r²SCAN predicts that ordered CaCd3Si0.5Ge0.5 (space group No. 99) has an electronic density of states near the Fermi level (within about 0.4 eV) of 0.355 states/eV per atom.
SevenNet-l3i5 (machine-learned potential) predicts that the cobalt platinum silicide CoPt2Si6 (space group No. 71) has a bulk modulus K of 152 GPa.
LDA gives 15R-zinc sulfide(11-20) (film thickness 3.8 Å) (remark: doubtful: it includes the strain energy of another functional's geometry) an E_surf of 0.50 J/m2.
r2SCAN+D3(BJ) predicts that SnCuO2 (space group P4mm) has an electronic density of states near the Fermi level (within about 0.2 eV) of 0.360 states/eV per atom and a ⟨v_F⟩ of 3.860 10⁵ m/s.
PBE predicts that a neutral Nb-on-Ti antisite defect (14-fold site) in intermetallic Ti5Nb (space group No. 191) (supercell size: 36 atoms, chemical potential limit: Ti-rich) has an E_f of 0.08 eV.
PBEsol gives Ga4PAs2Sb (space group R3m) a cell parameter a of 4.047 Å and a c-axis length of 39.67 Å.
PBE gives Al2AsSb (space group R3m) a heat of formation of -0.29 eV per atom.
LDA gives the yttrium titanium tin oxide Y4Ti3SnO14 (space group No. 166) an effective mass of electrons of 1.54 m0.
PBE predicts that the (010) surface of Sr2PdZnSi6 (space group Cm) (8.8 Å film) has an E_surf of 0.70 J/m2.
r2SCAN+rVV10 predicts that a sheet of lead(II) oxide (PbO) (space group No. 129) (3L) has an energy of cleavage of 0.39 J/m2.
LDA predicts that ordered Zr0.5Hf0.5N(110) (space group No. 123) (film thickness 6.8 Å) (remark: doubtful) has an electronic density of states near the Fermi level (within about 0.2 eV) of 0.318 states/eV per atom.
PBEsol predicts that a sheet of zirconium disulfide (ZrS2) has an electron affinity of 5.35 eV.
SevenNet-0 (machine-learned potential) gives a neutral interstitial Cu atom in indium aluminum nitride In5AlN6 (space group No. 146) (24-atom simulation cell, with respect to the elemental phases) an E_f of 2.65 eV.
PBEsol gives MgO (space group Fm-3m) a computed minimum direct band gap of 4.407 eV. As measured, it has a band gap of 7.8 eV (magnesia).
HSE06@PBE gives Be2CaCS(11-20) (space group No. 156) (film thickness 3.4 Å) a computed minimum direct band gap of 1.758 eV.
HSE03 predicts that a sheet of yttrium(III) selenide (Y2Se3) (space group No. 166) (2L) has a computed band-gap energy of 2.38 eV.
LDA gives MgCuIn4S8 (space group F-43m) a heat of formation of -0.75 eV per atom.
PBE gives intermetallic MoRu(11-20) (space group No. 187) (film thickness 4.2 Å) an E_surf of 2.62 J/m2.
PBE+D3(BJ) gives barite-type KO4Cl(001) (film thickness 7.3 Å) an electron affinity of 1.88 eV.
PBEsol gives ordered Si0.0625Ge0.9375 (space group No. 156) a cell parameter a of 4.002 Å and a c-axis length of 26.23 Å.
LDA predicts that Sn3PbSe2S2 (space group P4/mmm) (remark: doubtful: the cell and its end members may not have kept one structure) has a mixing energy relative to Sn3PbSe4 and Sn3PbS4 in the Pm-3m structure of 16.93 meV/atom.
PBEsol gives a neutral Li-on-Te antisite in KLiTe (space group P4/nmm) (under +1.5% of biaxial strain in the (001) plane, 24-atom cell, from the pure elements) an E_f of 4.63 eV.
MACE-MPA-0 (machine-learned potential) predicts that intermetallic ScNb(11-20) (space group No. 187) (film thickness 7.7 Å) has an E_surf of 1.33 J/m2.
r²SCAN predicts that ordered K0.5Rb1.5NiO2 (space group No. 38) (remark: doubtful: it includes the strain energy of another functional's geometry) has a mixing energy relative to Rb2NiO2 and K2NiO2 in the I4/mmm structure of 6.228 meV/atom.